| Compound | Case | Method | Remark | d_min(Hf–O) [Å] | max. Hf-O bond distance [Å] |
|---|---|---|---|---|---|
| hydroxylated monoclinic HfO2(001), with 7.6 bridging OH per nm² | surface Hf atom (bonded to 6 O; 1.5 Å below the adsorbate-free surface's top heavy atom) beside the adsorbed product of the step O-H* + (O)2Hf(NEtMe)2* → (O)3Hf(NEtMe)* + HNEtMe (earlier: Hf(NEtMe)4 binds at O-H and loses NEtMe as HNEtMe, then the grafted group loses NEtMe as HNEtMe to another O-H), coverage 0.95 per nm² | r2SCAN+rVV10 | the product may have lower forms | 1.97 | 2.33 |